Computed values

Q: What does r2SCAN with HSE06 band edges give for a H interstitial defect (Hᵢ) in BeCN₂ [I4̄2d, tetragonal] (optimal growth conditions for forming the defect)?
A: The formation energy E_f of the defect with charge +1 for a Fermi level at the top of the valence band is -0.60 eV, the formation energy E_f of the defect with charge 0 for a Fermi level at the top of the valence band is 2.63 eV and the formation energy E_f of the defect with charge -1 for a Fermi level at the top of the valence band is 5.15 eV.

Task: estimate the r2SCAN on a learned potential's paths result for Ca migration by the vacancy mechanism in CaCuO2 [P4/mmm] (charge: 2, path: the easiest that leads in all three directions).
Answer: energy barrier for 3D migration 3.13 eV

Task: estimate the hybrid DFT (HSE06) result for a Cr substitutional on Al (CrAl) in Y₃Al₅O₁₂ garnet (16a site at (0, 0, 0)).
Answer: emission bandwidth at room temperature for electron capture by a center of charge +1 0.76 eV

Task: estimate the r2SCAN with HSE06 band edges result for N on Sn's site in SrCaSn [Pnma] (in the growth that favours it most).
Answer: formation energy E_f of the defect with charge +1 for a Fermi level at the top of the valence band 1.85 eV, formation energy E_f of the defect with charge 0 for a Fermi level at the top of the valence band 2.25 eV, formation energy E_f of the defect with charge -1 for a Fermi level at the top of the valence band 3.03 eV, formation energy E_f of the defect with charge -2 for a Fermi level at the top of the valence band 3.85 eV and formation energy E_f of the defect with charge -3 for a Fermi level at the top of the valence band 4.92 eV

Q: What does r2SCAN on a learned potential's paths give for Na hopping between interstitial positions in Na₂CuN₄O₁₂ [P2₁/c, monoclinic] (ion charge: 1, path: the easiest)?
A: The activation energy for migration is 0.54 eV.

Task: estimate the DFT (r2SCAN) result for the (1 1 2) face of Cu₂O (red copper oxide) [I4₁/amd, tetragonal] (top layer Cu, then O, from the bulk band edges).
Answer: electron affinity (EA) 5.21 eV
Experimentally, Cu2O (cuprite, Pn-3m) has an electron affinity of 3.1 eV (300 K, approximate value).

Q: What does r2SCAN+rVV10 with HSE06 band edges give for a S substitutional on O (SO) in Te₄O₉ [R3̄, rhombohedral] (18f site at (0.03, 0.18, 0.9), in equilibrium with the host's decomposition products) (remark: further charges may be stable)?
A: The defect formation energy at mid-gap is 5.52 eV.

Q: What does hybrid DFT (HSE06) give for the Zn-Ni pair (Zn_Si–Niᵢ) in diamond cubic elemental silicon [Fd3̄m, cubic] (remark: shallow levels aren't counted)?
A: The highest stable charge state is 0 e and the minimum stable defect charge q is -1 e.

Task: estimate the DFT (r2SCAN) result for a Ru₂SrO₈(0001) slab [R3̄, rhombohedral] (top layer O, then 3 O).
Answer: specific surface energy 0.18 J m⁻²

Task: estimate the PBE0 result for the Al-Ge pair (AlZr–GeZr) in monoclinic zirconium(IV) oxide [P2₁/c, monoclinic].
Answer: complex binding energy for (Al_Zr-Ge_Zr)× from Al_Zr× + Ge_Zr× (energy cost of separating the pair) 0.42 eV, complex binding energy for (Al_Zr-Ge_Zr)′ from Al_Zr′ + Ge_Zr× (energy cost of separating the pair) 0.29 eV and complex binding energy for (Al_Zr-Ge_Zr)′′′ from Al_Zr′ + Ge_Zr′′ (energy cost of separating the pair) 0.05 eV

Q: What does hybrid DFT (HSE06) give for the (111) surface of Y2MgMnO6 [C2/m] (ending in O over O and O, from the bulk band edges)?
A: The ionization energy is 7.35 eV.

Q: What does DFT (r2SCAN) give for a random alloy of Zr0.5Mg0.5 [P63/mmc]?
A: The ΔE_f is 0.07 eV per atom.

Q: What does hybrid DFT (HSE06) give for a vanadium substitutional on Sn in Sn₃TiO₈ [Immm, orthorhombic] (at (0, 0.5, 0.5) on the 2b Wyckoff position)?
A: The (1+/0) CTL above the VBM is 1.14 eV, the (1+/0) CTL below the CBM is 2.64 eV, the (0/1-) CTL above the VBM is 2.36 eV and the (0/1-) CTL below the CBM is 1.42 eV.

Task: estimate the r2SCAN+rVV10 with HSE06 band edges result for a Cu-on-Sr antisite defect (CuSr) in CuSrSb [P6₃/mmc, hexagonal].
Answer: (0/1-) CTL above the VBM 0.01 eV and (0/1-) CTL below the CBM 0.40 eV

Task: estimate the r2SCAN with HSE06 band edges result for an In-on-Si antisite defect (InSi) in InCuSiS₄ [I4̄, tetragonal] (remark: further charges may be stable).
Answer: 0–0 transition energy for electron capture starting from charge state 0 2.09 eV, Franck–Condon shift for electron capture at charge 0 0.24 eV, mean phonon energy E_ph for capture of an electron by the 0 charge state 32 meV, Huang–Rhys factor (lower bound) for electron capture in the 0 charge state 7.4, classical energy barrier to non-radiative electron capture by the defect in charge state 0 3.59 eV and photoluminescence peak energy for radiative recombination of a conduction-band electron with the defect in charge state 0 1.85 eV

Q: What does DFT (r2SCAN) give for PdCaBN [P4/nmm, tetragonal]?
A: The volume per atom is 13.5 Å³ per atom.